Simulation summary

## gas-phase dissociative ionization e⁻ + Nb(NtBu)Cl3 → Nb(NtBu)Cl2⁺ + Cl + 2 e⁻
PBE0-D3(BJ)//ωB97X-D3(BJ) results
remark: not checked against measurements
thermochemical threshold energy at 0 K: 12.10 eV